Simulation summary

Co3CuPt2 in P2/m, #10 was studied in PBEsol, where its mean distance from the Cu site to its 12 nearest neighbours equals 2.574 Å.

Within r2SCAN, LaHf2Cu3In6 in C2/m is found to have a mean distance from the Cu site to its 12 nearest neighbours of 3.090 Å.

Ta2VCo2Cu in C2/m was studied in r2SCAN, where its mean distance from the Cu site to its 12 nearest neighbours equals 2.621 Å.